Simulation summary

Compound & Space group & Theory & Result \\
\hline
Y$_6$NiBr$_{10}$ & #2 & r2SCAN+rVV10 & average volume per atom 30.2 Å³/atom \\
Ba2InMoO6 & I4/mmm & r2SCAN+U & root mean square atomic displacement (Ba, ∥ c, 298 K) 0.082 Å; 298 K rms displacement ⟨u_⊥c²⟩^(1/2) of barium atoms 0.079 Å; root mean square atomic displacement (In, ∥ c, 298 K) 0.058 Å; 298 K rms displacement ⟨u_⊥c²⟩^(1/2) of indium atoms 0.056 Å; root mean square atomic displacement (Mo, ∥ c, 298 K) 0.053 Å; 298 K rms displacement ⟨u_⊥c²⟩^(1/2) of molybdenum atoms 0.054 Å \\